Calculated properties

r²SCAN on r²SCAN+rVV10 geometries run on AlN(0001), with three F for every four top Al atoms, surface Al atom (bonded to F and 3 N; 1.7 Å below the adsorbate-free surface's top heavy atom; one of 2 alike) beside intact adsorbed WF6, coverage 1.00 per nm² (remark: the slab has an unscreened polarization field; a bond of the surface opens) finished: Bader charge on Al in the ground state = 2.43 e, Al Bader charge (core-hole state, incl. hole charge) = 2.78 e